{"compound": "Ba/Nb co-substituted Pca2₁ Hf0.5Zr0.5O2 (Ba on 6.25% of cation sites, Nb on 12.5% of cation sites)", "system": "stress-free, one quasi-random Hf13Zr13Nb4Ba2O64 cell, uniform polarization reversal through the tetragonal structure", "method": "r2SCAN+rVV10", "mean anion displacement relative to the cations [Å]": 0.590, "effective charge per anion over the polarisation reversal path [e]": -1.93}
{"compound": "polar Pca2₁ phase of ZrO2 with 6.25 cat.% Nb and N on 3.12% of anion sites", "system": "stress-free, one quasi-random Zr30Nb2O62N2 cell, uniform polarization reversal with oxygen crossing the cation planes, through Pbcm", "method": "r2SCAN+rVV10", "mean anion displacement relative to the cations [Å]": 0.691, "effective charge per anion over the polarisation reversal path [e]": -2.02}
{"compound": "Pca2₁ HfO2 with 12.5% Ti on the cation sites", "system": "(001) film at +2% biaxial strain, one quasi-random Hf28Ti4O64 cell, uniform polarization reversal with the polar and spacer layers swapping roles", "method": "r2SCAN+rVV10", "mean anion displacement relative to the cations [Å]": 0.446, "effective charge per anion over the polarisation reversal path [e]": -1.85}
{"compound": "polar orthorhombic (Pca21) ZrO2 with Be on 3.12% of the cation sites and compensating vacancies on 1.56% of the O sites", "system": "(111) film at 0% biaxial strain, one quasi-random Zr31BeO63 cell, uniform polarization reversal through the tetragonal structure", "method": "r2SCAN+rVV10", "mean anion displacement relative to the cations [Å]": 0.536, "effective charge per anion over the polarisation reversal path [e]": -1.97}
{"compound": "wurtzite AlN with Ca on 8.33% of the cation sites and Hf on 8.33% of the cation sites", "system": "(0001) film at -3% biaxial strain, one quasi-random Al40Ca4Hf4N48 cell, uniform polarization reversal through the layered hexagonal structure", "method": "r2SCAN+rVV10", "mean anion displacement relative to the cations [Å]": 1.281, "effective charge per anion over the polarisation reversal path [e]": -2.91}
{"compound": "Ba/Mo co-substituted Pca2₁ HfO2 (Ba on 3.12% of cation sites, Mo on 3.12% of cation sites)", "system": "stress-free, one quasi-random Hf30BaMoO64 cell, uniform polarization reversal with the polar and spacer layers swapping roles", "method": "r2SCAN+rVV10", "mean anion displacement relative to the cations [Å]": 0.570, "effective charge per anion over the polarisation reversal path [e]": -1.95}
{"compound": "Al/P co-substituted Pca2₁ HfO2 (Al on 3.12% of cation sites, P on 3.12% of cation sites)", "system": "stress-free, one quasi-random Hf30AlPO64 cell, uniform polarization reversal through the tetragonal structure", "method": "r2SCAN+rVV10", "remark": "a more distorted form of the stress-free polar phase is lower; the tetragonal structure is distorted", "mean anion displacement relative to the cations [Å]": 0.479, "effective charge per anion over the polarisation reversal path [e]": -1.93}
{"compound": "wurtzite-structure ZnO with 25% of its cation sites occupied by Cd", "system": "(0001) film at +2% biaxial strain, one quasi-random Zn36Cd12O48 cell, uniform polarization reversal through the layered hexagonal structure", "method": "r2SCAN+rVV10", "mean anion displacement relative to the cations [Å]": 1.077, "effective charge per anion over the polarisation reversal path [e]": -2.06}
{"compound": "polar orthorhombic (Pca21) HfO2 with Sc on 6.25% of the cation sites and compensating vacancies on 1.56% of the O sites", "system": "(001) film at +2% biaxial strain, one quasi-random Hf30Sc2O63 cell, uniform polarization reversal with oxygen crossing the cation planes, through Pbcm", "method": "r2SCAN+rVV10", "mean anion displacement relative to the cations [Å]": 0.725, "effective charge per anion over the polarisation reversal path [e]": -2.08}
{"compound": "Y/W co-substituted Pca2₁ Hf0.5Zr0.5O2 (Y on 12.5% of cation sites, W on 6.25% of cation sites)", "system": "stress-free, one quasi-random Hf13Zr13Y4W2O64 cell, uniform polarization reversal with the polar and spacer layers swapping roles", "method": "r2SCAN+rVV10", "mean anion displacement relative to the cations [Å]": 0.519, "effective charge per anion over the polarisation reversal path [e]": -1.95}
{"compound": "polar orthorhombic (Pca21) Hf0.25Zr0.75O2 with Mg on 3.12% of the cation sites and compensating vacancies on 1.56% of the O sites", "system": "stress-free, one quasi-random Zr24Hf7MgO63 cell, uniform polarization reversal through the tetragonal structure", "method": "r2SCAN+rVV10", "mean anion displacement relative to the cations [Å]": 0.537, "effective charge per anion over the polarisation reversal path [e]": -1.96}
{"compound": "Ca/Mo co-substituted Pca2₁ HfO2 (Ca on 3.12% of cation sites, Mo on 3.12% of cation sites)", "system": "stress-free, one quasi-random Hf30CaMoO64 cell, uniform polarization reversal with the polar and spacer layers swapping roles", "method": "r2SCAN+rVV10", "mean anion displacement relative to the cations [Å]": 0.568, "effective charge per anion over the polarisation reversal path [e]": -1.95}